A surface O atom (bonded to H and Ti, and to Zr of the adsorbate; 0.4 Å above the adsorbate-free surface's top heavy atom) beside intact adsorbed ZrCl4 on hydroxylated (001) face of anatase-phase TiO2 bearing 4.7 terminal OH groups per square nanometer (surface concentration Γ = 0.78 nm⁻²) was studied in r2SCAN+rVV10 (remark: the real surface's full reconstruction is left out), where its bond length d(O-H) equals 0.96 angstrom, its bond length d(O-Ti) equals 2.01 angstrom and its O–Zr bond length to the adsorbate equals 2.12 angstrom.
The point defect Ni_Zr in monoclinic ZrO2 (spin-polarized, total moment 2 μB at charge state -2 and 1 μB at charge state -3) was studied in r²SCAN (remark: one charge would lose its carrier to a band; such values missed their lab check), where its reorganization energy in charge state -2, from the optimized geometry of charge state -3 equals 1.51 eV.